AlCu(100) surface [C2/m], outer planes as cut: Al/Al/Cu/Cu at depths of 0.0/0.3/1.2/1.3 Å, axes: 12.1 × 4.1 × 6.9 Å
functional: r2SCAN+rVV10//rev-vdW-DF2
remark: not checked against measurements
work function φ: 4.13 eV

gaseous Si(CH2Ph)Cl3, name: (benzyl)trichlorosilane
functional: PBE0-D3(BJ)//ωB97X-D3(BJ)
remark: this method's mean absolute error is over its lab check's limit
adiabatic electron affinity: 0.52 eV

elementary step CH$_{3}$C(O)NCH$_{2}$* + O* → CH$_{3}$C(O)NCH* + OH* on Ir(111)
functional: harmonic transition-state theory on r2SCAN+rVV10//rev-vdW-DF2
remark: the same calculation in rev-vdW-DF2 missed its lab check on barriers
200 °C forward rate constant per site at unit coverages, log10(k/s⁻¹): -1.6
300 °C forward rate constant per site at unit coverages, log10(k/s⁻¹): 1.0
400 °C forward rate constant per site at unit coverages, log10(k/s⁻¹): 2.8
base-10 logarithm of the per-site reverse rate constant in s⁻¹ at 300 °C and unit coverages: 4.0

CH$_{3}$O on ethylbenzene-modified Mo(110) (1.7 ethylbenzene molecules nm⁻²), 1.75 nm² cell, PhEt: ethylbenzene
functional: optB88-vdW//rev-vdW-DF2
remark: the same calculation in rev-vdW-DF2 missed its lab check on clean surfaces; the search may have missed a lower arrangement of the layer
formation energy relative to CH$_{4}$(g), H$_{2}$O(g) and H$_{2}$(g): -0.44 eV

3C-CSi [F$\bar{4}$3m], Ca$_\text{C}$, q = +3, spin 1/2, with off-center relaxation of Ca, phonon-electron scattering omitted
functional: HSE06 (partly with r2SCAN force constants) + T-matrix and Boltzmann transport
remark: the same calculation in r2SCAN missed its lab check on dopants that give free carriers; the defect's scattering is probably a little low; leaves out scattering by the defect's spin or reorientation; may not be converged in the phonon mesh; from a small supercell, whose images affect the defect strongly
threshold defect concentration (10% decrease in lattice thermal conductivity κ$_{lat}$, 300 K): 2.3e+18 cm^-3
threshold defect concentration (50% decrease in lattice thermal conductivity κ$_{lat}$, 300 K): 3.1e+19 cm^-3

amorphous In-Ga-Zn oxide (In:Ga:Zn = 4:2:3), Zn atom (with a share of the trapped electrons; neighbours O at 1.94, 2.11 and 2.11 Å; nearest metal Ga at 2.46 Å; 4.82 Å from the defect) at interstitial H (charge -1; as a hydroxyl; nearest metals In at 2.3 Å, In at 2.5 Å, Zn at 2.5 Å, In at 2.6 Å and In at 2.8 Å)
functional: LAK on r2SCAN geometries
remark: such values missed their lab check; a learned potential made the glass; metals trap two of the electrons, and in HSE06 such forms are almost never as stable as charge +1; the sign means little, as η is near 1
⁶⁷Zn quadrupole coupling constant (C_Q): -23.0 MHz
EFG asymmetry parameter η: 0.90

MoI on Si-terminated tetragonal MoSi$_{2}$(112)
functional: rev-vdW-DF2
net adsorbate charge (Bader partitioning of the electron density): -0.04 e
work function change upon adsorption at one adsorbate per 1.24 nm²: 0.26 eV
highest harmonic wavenumber of the adsorbate: 261 1/cm

hydroxylated monoclinic HfO$_{2}$($\bar{1}$11) with 2.3×10¹⁴ cm⁻² terminal and 2.3×10¹⁴ cm⁻² bridging OH groups, reaction O-Hf(NEt2)3* + H2O → O-Hf(NEt2)2(OH)* + HNEt2 (co-reactant's ligand exchange; following O-H* + Hf(NEt2)4 → O-Hf(NEt2)3* + HNEt2; the grafted Hf is bonded to two O of the surface), 1.31 nm² simulation cell
functional: HSE06-D3(BJ)//r2SCAN+rVV10
remark: not checked against measurements; includes a rearrangement after desorption
product desorption energy: -0.79 eV

clean (100) surface of TiN, reaction Ru(EtCp)2 → C14H17Ru* + H* (by C-H scission, on the surface's metal atoms; Ru(EtCp)2 = bis(ethylcyclopentadienyl)ruthenium) at a full inhibitor layer of 1,3-dimethylimidazol-2-ylidene (bound by IMe → C5H7N2* + ½ H2; 3.4 per nm²), less one molecule per cell,, 1.78 nm² periodic slab model
functional: r2SCAN+rVV10
remark: an unconfirmed saddle
d$_{TS}$(C–H), reacting atoms: 1.49 Å
d$_{TS}$(H–Ti), reacting atoms: 2.50 Å
d$_{TS}$(C–Ti), reacting atoms: 2.48 Å

clean Si(001)-2×1 terminated by a monolayer of Ge, neutral Ge atom on Si's site, 2.36 nm² simulation cell
functional: RPBE//r2SCAN+rVV10
remark: r2SCAN+rVV10 missed its lab check
ΔE$_{seg}$ (L9 → L2), <0 favourable: -0.09 eV
segregation energy from the ninth to the third atomic layer (between the dimer rows), negative if favourable: -0.04 eV
third-layer segregation energy under a dimer row, referenced to the ninth layer, negative if favourable: 0.01 eV
E(layer 4, between dimer rows) − E(layer 9): -0.04 eV
energy of the atom in the fourth layer under a dimer row relative to the ninth layer: 0.02 eV
E(layer 6) − E(layer 9): 0.00 eV

the reaction Al(CH3CH(CH2)CH3)2(Me-amd)* → Al(CH3CH(CH2)CH3)(Me-amd)* + CH3CH(CH2)CH3* on Al/Co-terminated CoAl(110), Me-amd: N,N'-dimethylacetamidinate
functional: harmonic transition-state theory on optB88-vdW//rev-vdW-DF2
remark: the same calculation in rev-vdW-DF2 missed its lab check on barriers; the saddle has no imaginary mode on a rigid slab
base-10 logarithm of the per-site reverse rate constant in s⁻¹ at 300 °C and unit coverages: 2.2
log10 of the reactive sticking coefficient at 300 °C: 0.0

Si(110), with one H on each top Si atom versus amorphous SiO2 with 4.1 OH per nm², initial uptake of methylsilane with no inhibitor, precursor at 10 Pa
functional: transition-state theory on ωB97M-V//r2SCAN+rVV10 (no better than guessing on published processes)
remark: r2SCAN+rVV10 missed its lab check on sticking probabilities; first steps on ideal surfaces, not a film's selectivity; one patch of a glass that a learned potential made; the slab has a lower form; this approach missed its lab check on selectivity; uptake on H-terminated Si(110) may be too low
log10 of the uptake rate on H-terminated Si(110) over that on SiO2 (400 °C): -9.1
log10 of the uptake rate on H-terminated Si(110) over that on SiO2 (500 °C): -7.7
log10 of the uptake rate on H-terminated Si(110) over that on SiO2 (600 °C): -6.7

cubic Y2O3 [Ia-3], interstitial O, charge 0, atom: O with 1 O at 1.48 Å and 3 Y at 2.21 to 2.43 Å, part of the defect
functional: r2SCAN ΔSCF
remark: such values missed their lab check
O 1s core-level shift relative to the perfect crystal: 2.72 eV
initial-state component of the oxygen 1s XPS chemical shift, referenced to the defect-free host: 2.44 eV
final-state contribution to the O 1s core-level shift relative to the perfect crystal: 0.28 eV

one Ni atom on free-standing pristine monolayer 1H-WS2
functional: r2SCAN+rVV10
remark: not checked against measurements
penetration barrier through the sheet from the landing site: 3.83 eV

Ni5Ga3Sn2 [Cmcm], r2SCAN structure, axes a < c < b
functional: DFT-PBEsol
v$_{F}$ (Fermi-surface average): 5.46 ×10⁵ m/s

adsorbate-free W (110) facet, surface W atom (bonded to 10 W, and to Mo and Cl of the adsorbate; 0.1 Å below the adsorbate-free surface's top heavy atom) beside the adsorbed product of the step MoO2Cl2 → MoOCl2* + O*, surface concentration Γ = 0.88 nm⁻²
functional: RPBE ΔSCF on r2SCAN+rVV10 geometries
remark: its lab check passed, but had no case like this; the product may have lower forms
tungsten 4f7/2 electron binding energy below the Fermi level after calibration against a single experimental peak: 31.14 eV
E$_{B}$(W 4f7/2) − E$_{B}$(substrate W 4f7/2): -0.25 eV